Simulation summary

We ran MACE-MPA-0 (machine-learned potential) on La2Sc3In2N7 (space group R3m) and found that its lowest optical phonon frequency at Γ (imaginary shown as negative) is 49.30 cm^-1.

When ordered CuGa0.5Al0.5 (space group C2/m) is calculated with DFT (PBEsol), the lowest optical phonon frequency at Γ (imaginary shown as negative) is 102.8 cm^-1.

When ordered ScP0.5Sb0.5 (space group P4/mmm) is calculated with DFT (PBEsol), the lowest optical phonon frequency at Γ (imaginary shown as negative) is 90.56 cm^-1.

We ran r2SCAN meta-GGA on Ru2Al3 (space group I4/mmm) (-1% uniaxial strain along [100]) and found that its lowest optical phonon frequency at Γ (imaginary shown as negative) is 149.0 cm^-1.

We ran HSE06 hybrid DFT on ordered MgTe0.25Se0.75 (space group Pm-3m) (+2% biaxial strain in the (111) plane, other dimensions held) and found that its lowest optical phonon frequency at Γ (imaginary shown as negative) is 52.72 cm^-1.

When V3W5 (space group Im-3m) (+1.5% biaxial strain in the (110) plane, other dimensions held) is calculated with DFT (PBEsol), the lowest optical phonon frequency at Γ (imaginary shown as negative) is 143.7 cm^-1.

When CuInSn (space group Ima2) is calculated with HSE06 hybrid DFT, the lowest optical phonon frequency at Γ (imaginary shown as negative) is 71.40 cm^-1.

We ran r2SCAN meta-GGA on Ti6Ga2C (space group P4/mmm) (+2% uniaxial strain along [001], other dimensions held) and found that its lowest optical phonon frequency at Γ (imaginary shown as negative) is 134.7 cm^-1.

When AgTeF6 (space group Fm-3m) is calculated with r2SCAN meta-GGA, the lowest optical phonon frequency at Γ (imaginary shown as negative) is 28.14 cm^-1.

When Ti2PdAg (space group Fm-3m) is calculated with DFT (PBEsol), the lowest optical phonon frequency at Γ (imaginary shown as negative) is 65.24 cm^-1.

We ran HSE06 hybrid DFT on ScGeIO6 (space group P312) (on the lattice of ScPbIO6) and found that its lowest optical phonon frequency at Γ (imaginary shown as negative) is -169.3 cm^-1.

When ordered LaInTe0.5Se1.5 (space group Pm) is calculated with r2SCAN meta-GGA, the lowest optical phonon frequency at Γ (imaginary shown as negative) is 32.32 cm^-1.

When NiAgC4N4 (space group Cmcm) is calculated with r²SCAN+D3(BJ), the lowest optical phonon frequency at Γ (imaginary shown as negative) is 16.48 cm^-1.

When Zr4CO (space group P2/m) is calculated with DFT (PBEsol), the lowest optical phonon frequency at Γ (imaginary shown as negative) is 113.0 cm^-1.

When β-tin (space group I4_1/amd) is calculated with optB88-vdW, the lowest optical phonon frequency at Γ (imaginary shown as negative) is 42.45 cm^-1.

When RuCoPbO6 (space group P312) (at 4 GPa) is calculated with r2SCAN meta-GGA, the lowest optical phonon frequency at Γ (imaginary shown as negative) is 108.2 cm^-1.